Crystal	Space group	System	Method	Remark	Result
W2CrKO8	C2/m	-	PBE+U	-	mean atomic volume 17.9 Å^3/atom
ordered SnS1.4Se0.6	P3m1	ordered, space group P3m1, 10% unlike pairs	r2SCAN+D3(BJ)	-	formation enthalpy -0.55 eV/atom
ordered K0.5Na0.5I	R-3m	under biaxial strain of +3% in the (0001) plane, other dimensions fixed	PBEsol	without LO-TO splitting	highest phonon wavenumber at q = 0 (without LO–TO splitting) 139 1/cm
Zr3Mo4CrN8	P3m1	-	PBEsol	doubtful	formation enthalpy -0.90 eV/atom